We ran MACE-MPA-0 (machine-learned potential) on cubic Mo3Ta (space group Fm-3m) and found that its lowest optical phonon at the zone centre (negative if imaginary) is 190.4 cm⁻¹.
We ran vdW-DF3-opt1 on K2NiF4-type C2S (space group I4/mmm) and found that its lowest optical phonon at the zone centre (negative if imaginary) is 197.6 cm⁻¹.
When ScGaAlN3 (space group I4mm) is calculated with PET-MAD-S 1.6+D3(BJ) (machine-learned potential), the lowest optical phonon at the zone centre (negative if imaginary) is 153.4 cm⁻¹.
When tetragonal Fe4Ga2TaV (space group I4/mmm) is calculated with MACE-MPA-0 (machine-learned potential), the lowest optical phonon at the zone centre (negative if imaginary) is 96.77 cm⁻¹.
We ran GFN1-xTB (tight binding) on rhombohedral As3Ga7P3Sb (space group R3m) and found that its lowest optical phonon at the zone centre (negative if imaginary) is 23.92 cm⁻¹.
We ran r2SCAN+rVV10 on rhombohedral ordered Sn0.5Ge1.5O3 (space group R3) (at 1 GPa) and found that its lowest optical phonon at the zone centre (negative if imaginary) is 133.1 cm⁻¹.
When NiAs-type barium monoxide is calculated with vdW-DF2, the lowest optical phonon at the zone centre (negative if imaginary) is 73.83 cm⁻¹.
We ran r2SCAN on monoclinic CGa3N3Sn (space group Pm) and found that its lowest optical phonon at the zone centre (negative if imaginary) is 113.6 cm⁻¹.